Simulation summary

Compound & Symmetry & Method & Bulk elastic modulus [GPa] \\
\hline
LaYIr$_{4}$ & No. 216 & PBEsol & 205 \\
RhCu$_{2}$Al$_{3}$ & No. 65 & MACE-MPA-0 (machine-learned potential) & 151 \\